With evGW0@r2SCAN, we obtain for trigonal ordered In0.25Ga0.25Al0.5N (space group #156) a computed energy gap of 2.5 eV.

Calculations on tetragonal ZrFePd2 (space group #139) with HSEsol yield a bulk modulus of 166 GPa.